First-principles data

RPBE run on Ga at the Σ9 (221)[1-10] symmetric tilt grain boundary in fcc Cu, one solute atom per 0.77 nm² (remark: the same calculation in r2SCAN missed its lab check) finished: min E_seg vs. substitutional solute in bulk Cu (E_seg < 0: segregation favored) = -0.08 eV